DFT results

DD-PBE0 gives interstitial H in amorphous In-Ga-Zn oxide (In:Ga:Zn = 2:1:1) (remark: a learned potential made the glass; not checked against measurements; some of its traps are shallow in r2SCAN, and may ionise in a larger cell) a sample-to-sample standard deviation of the ε(+1/-1) charge transition level, each charge state at its most stable site of 0.19 eV.
HISS predicts that a-InGaZnO4 containing one V_O (remark: a learned potential made the glass; not checked against measurements) has a sample-to-sample standard deviation of the ε(+2/0) charge transition level, each charge state at its most stable site of 0.11 eV.